rhombohedral CMo2Tc [R-3m, rhombohedral] was studied in DFT-r2SCAN, where its formation enthalpy equals 0.06 eV per atom.

Within PBEsol+U, on the structure from r2SCAN+U, of the electrons alone, at long wavelengths, orthorhombic FeO8TaTi2 [Cmmm, orthorhombic] is found to have a refractive index n of 2.712 and a birefringence of 0.206.

Within r2SCAN+rVV10, CuHg2GaTe4 [I-4] is found to have a rigidity modulus of 19 GPa and a Young's modulus E of 51 GPa.

Within r2SCAN+D4, rhombohedral PtSSi [R3m, rhombohedral] (temperature: 300) is found to have a lattice thermal conductivity along [001] at 300 K obtained by solving the BTE with r2SCAN force constants of 44.77 W/mK.

Within DFT-r2SCAN, the (100) surface of LiMg4HgSi [P4/mmm] is found to have a workfunction of 3.38 eV.

The (001) surface of orthorhombic C4LaSr [Imma, orthorhombic] was studied in DFT-r2SCAN, where its specific surface energy equals 0.52 J/m^2.

The (0001) surface of hexagonal InS2Ti [P6_3/mmc, hexagonal] was studied in DFT-r2SCAN, where its specific surface energy equals 0.27 J/m^2.

Within DFT-PBEsol, the (221) surface of cubic ReTcW2 [Fm-3m, cubic] is found to have a workfunction of 4.50 eV.

Within rev-vdW-DF2, tetragonal P4Se4 [I-42m, tetragonal] is found to have a formation enthalpy of 0.01 eV per atom.

orthorhombic B2ReY [Pnma, orthorhombic] (temperature: 300) was studied in Boltzmann equation in PET-MAD, on a structure that the potential relaxed and DFT didn't (remark: without scattering by electrons; metallic, and in good metals electrons carry most of the heat; the lattice part leaves out scattering by electrons, so may be too high), where its κL along b at 300 K (BTE, MLIP) equals 22.14 W/mK and its phonon thermal conductivity along the c axis at 300 K from the BTE with an ML potential equals 21.76 W/mK.

Within r2SCAN with independent particles and G0W0's gap, at long wavelengths, triclinic Mg2O8Ti3 [P-1, triclinic] (gap: G0W0, wavelength: 589, thickness: 500) is found to have a static refractive index in the independent-particle approximation of 2.04 and a long-wavelength birefringence in the independent-particle approximation of 0.200.

Within DFT-r2SCAN, orthorhombic B2CoFe [Pmc2_1, orthorhombic] is found to have a rigidity modulus of 155.3 GPa and a Young's modulus E of 393 GPa.

Within DFT-r2SCAN, orthorhombic B4ReTc [Pmmn, orthorhombic] is found to have a formation enthalpy of -0.47 eV per atom.

Within DFT-HSE06, K2PdTeSe [Imm2] is found to have a calculated bandgap of 1.17 eV.

Within DFT-r2SCAN, hexagonal C3IrW4 [P-6m2, hexagonal] is found to have a ρ of 17.24 g/cc, an E_hull (compound itself excluded from the hull) of 37 meV per atom, an energy of cohesion of 7.90 eV per atom and an electronic density of states at the Fermi level N(EF) of 0.20 per eV per atom.

Cu3Hg2Ga3Sn4Se16 [P-4] was studied in DFT-r2SCAN, where its atomic volume equals 26.4 A^3/atom.